{"formula": "MgHfN2", "sg": "I41/amd", "case": "holes", "xc": "r2SCAN with spin–orbit coupling", "thermopower S with 1e+18 carriers/cm³ at 300 K [μV/K]": 468, "thermopower S with 1e+19 carriers/cm³ at 300 K [μV/K]": 278, "thermopower S with 1e+20 carriers/cm³ at 300 K [μV/K]": 121, "thermopower S with 1e+21 carriers/cm³ at 300 K [μV/K]": 47}